Calculated properties

bond scission of adsorbed MoBr2 that gives MoBr* and Br* on molybdenum (110) / r2SCAN+rVV10//rev-vdW-DF2 (remark: the same calculation in rev-vdW-DF2 missed its lab check; the barrier may be too low, as DFT didn't follow the whole path) / activation barrier from the adsorbed reactant: 0.16 eV
cyclo[C(CHC)CHCCHCHCH]* → cyclo[C(CHC)CCCHCHCH]* + H* on Ru(10-11) / r2SCAN+rVV10//rev-vdW-DF2 (remark: the same calculation in rev-vdW-DF2 missed its lab check) / activation barrier from the adsorbed reactant: 0.63 eV